First-principles data

Compound	Case	Functional	Remark	Screening function (0.7 Å apart)	Screening function (0.8 Å apart)	Screening function (0.9 Å apart)
an isolated pair of neutral Cu and La atoms	lowest electronic state found, the interaction energy over the bare nuclei's repulsion	scalar-relativistic r2SCAN	not checked against measurements	0.0215	0.0145	0.00957